r2SCAN shifted to the HSE06 gap gives Sn2Sr3O7 [I4/mmm] a direct absorption onset at α = 1 μm⁻¹ of 4.44 eV, a calculated absorption onset energy minus bandgap of 0.54 eV, a direct absorption onset at α = 10 μm⁻¹ of 5.21 eV, a linear absorption coefficient (direct transitions, 589 nm) of 0.00 per μm and an ideal solar cell efficiency for a 0.5 μm thick absorber with direct absorption only of 0.0 %. r²SCAN predicts that Ni3Sb2Se2 [C2/m] has an average volume of nickel atoms by Bader partitioning of 12.0 Å^3, an average volume of antimony atoms by Bader partitioning of 22.6 Å^3 and an average volume of selenium atoms by Bader partitioning of 22.0 Å^3. r²SCAN predicts that AuRh5Sc2B2 [P4/mbm] has a B quadrupolar coupling constant CQ (absolute value) of 0.552 MHz and a highest-frequency B NQR line of 0.300 MHz. r2SCAN+U predicts that CoMnCrO4 [P4122] has a formation energy of -1.97 eV per atom. r²SCAN predicts that the 193Ir Mössbauer parameters of Ir3Ba2 [Cmce] has an average isomer shift relative to Ir metal of 1.88 mm/s. r²SCAN gives GaSrC [C2/m] an elastic constant C46 of -7.1 GPa. r²SCAN predicts that Zn2La [P63/mmc] has an EFG tensor eigenvalue Vzz for La of 5.44 ×10²¹ V/m², a η of the EFG at La of 0.00, a La quadrupolar coupling constant CQ (absolute value) of 27.1 MHz and a highest-frequency La NQR line of 5.80 MHz. r²SCAN gives Al2Cu8Si [C2/m] a spectral extent of optical hyperbolicity of 0.00 eV and an avg. Im ε_inter for λ from 800 to 2500 nm of 30.